Q: What does optB86b-vdW give for Re3VS5Se3 (#156) (remark: doubtful: it includes the strain energy of another functional's geometry)?
A: The formation energy is -0.5 eV atom⁻¹.

Task: estimate the PET-MAD-S 1.6 (machine-learned potential) result for Al3N2Sb (#156).
Answer: formation energy -0.9 eV atom⁻¹